Computed values

## ordered Cd0.2Zn0.8O (Immm), uniaxial ε_[010] = +4.5%, ε_⊥ = 0
HSE06 hybrid DFT results
computed band gap: 1.68 eV

## CuGeS3 (P2_1/m)
rev-vdW-DF2 results
computed band gap: 0.00 eV

## TeF6 (tellurium hexafluoride) (Im-3m), at p = 6 GPa
GW (G₀W₀@HSE06) results
computed band gap: 11.03 eV

## Pb2SnTeO4Br2 (Amm2), -1.2% (100) biaxial strain
HSE06 hybrid DFT results
computed band gap: 2.22 eV

## K2PtBr6 (potassium hexabromoplatinate(IV)) (P4/mnc)
GGA-PBEsol results
computed band gap: 1.35 eV

## V2Mg3S8 (R-3m)
LAK results
computed band gap: 1.07 eV

## Sr2C3 (Pnnm)
DD-PBE0 results
computed band gap: 2.24 eV

## SnO (tin monoxide) (Pnma), same cell size and shape as PbO
HSE06 hybrid DFT results
computed band gap: 1.95 eV
expt.: unstrained SnO (P4/nmm): band gap 0.7 eV (indirect, approximate)